DFT results

Ag2ZnAlTe4 (Ama2); HSE06 (remark: doubtful: it includes the strain energy of another functional's geometry); ΔE relative to the I4̄ configuration 10.10 meV/atom
ordered Mg₀.₅Zn₀.₅ZrPt₂ (R3̄m); r2SCAN+SOC; volume per atom 16.9 Å3/atom
MnAl2TiO6 (R3), +1% biaxial strain in the (0001) plane; HLE17 (remark: not the ground state); maximum site-projected spin moment 4.599 μB
Cr4AgZnSe8 (F-43m); PET-OMat-S (machine-learned potential); lowest q = 0 optical phonon frequency ν_opt (minus sign if imaginary) 79.73 cm⁻¹
Sn₃SeTe₂ (I4/mmm), uniaxially strained by +1.5% along [001], zero transverse strain; PET-MAD-S 1.6 (machine-learned potential); energy relative to the unstrained structure 2.153 meV/atom; σ_uniaxial (tensile > 0) 1.445 GPa
W4Mo3 (R-3m); HSE06; density of electronic states g(E) within roughly 0.2 eV on either side of the Fermi level 0.362 states/eV per atom; Hill shear modulus 162.2 GPa; modulus of elasticity (Hill average) 414.9 GPa; elastic constant C11 520.5 GPa; elastic constant C12 203.4 GPa; elastic constant C13 217.5 GPa
TiFe₄Ir (F4̄3m), uniaxial strain ∥ [001]: +1.2%; vdW-DF-cx; calculated bandgap energy 0.00 eV
Au3AsSe3 (R3c); LAK; me* 0.29 m_0
ordered MgSi₀.₅Ge₀.₅O₃ (C2/m); rigid-ion Morse (force field); Hill shear modulus 71.98 GPa; modulus of elasticity (Hill average) 193.1 GPa; Poisson's ratio (Hill) 0.342; longitudinal sound velocity vl (polycrystalline) 8.154 km/s; aggregate shear-wave velocity VS 3.999 km/s; Debye temperature (elastic) 641.6 K
2H-InAgO2 (P63/mmc); PBEsol+D3(BJ); calculated bandgap energy 0.28 eV [experiment: InAgO2 (α, delafossite, R-3m): band gap = 1.9 eV]
ordered BiSn₀.₅Ge₀.₅SbTe₄ (Pm); r2SCAN+rVV10; mass density 6.808 g/cm3; mean nearest-neighbor separation 3.021 Å; length of lattice vector a 7.537 Å; b lattice parameter 4.342 Å; c-axis length 14.18 Å; ∠(a, c) of the conventional cell 100.1 deg
cubic sodium metatantalate (Pm3̄m); HSE06; calculated direct band gap 4.560 eV; Hill shear modulus 124.1 GPa; modulus of elasticity (Hill average) 312.8 GPa; elastic constant C11 490.3 GPa; elastic constant C12 80.71 GPa; elastic constant C44 87.67 GPa [experiment: NaTaO3 (perovskite, Pnma): band gap = 4.0 eV (powder, solid-state synthesis at 850 °C)]
Tl2SnF2Cl4 (C2/m), +2% biaxial strain in the (001) plane; vdW-DF-cx; directional harmonic mean hole mass ⟨1/mh*⟩⁻¹ 0.755 m_0
Ti₆C₃S₂ (C2/m); PBEsol; density of electronic states g(E) within roughly 0.4 eV on either side of the Fermi level 0.499 states/eV per atom
CdHfN2 (I41/amd); TM (remark: doubtful: it includes the strain energy of another functional's geometry); E_f -0.82 eV per atom
Co4Ga3Sn (P4/mmm); PET-OMat-S (machine-learned potential); Hill shear modulus 47.08 GPa; modulus of elasticity (Hill average) 128.1 GPa; elastic constant C11 199.4 GPa; elastic constant C12 120.3 GPa; elastic constant C13 132.2 GPa; elastic constant C33 213.6 GPa